First-principles data

Calculations on Ca replacing Al in wurtzite AlN (P6₃mc, hexagonal) (charge 0, spin 1/2, about Cs symmetry) with r2SCAN on HSE06 geometries yield a total spin population on the Al atoms of -0.01 electrons, a total spin population on the Ca atoms of 0.05 electrons and a total spin population on the N atoms of 0.96 electrons.

Calculations on Zr replacing Al adjacent to Zr replacing Al in α-Al₂O₃ (charge +1, spin 1/2, about D3 symmetry) with r2SCAN on HSE06 geometries yield a total spin population on the Al atoms of 0.02 electrons, a total spin population on the O atoms of 0.29 electrons and a total spin population on the Zr atoms of 0.70 electrons.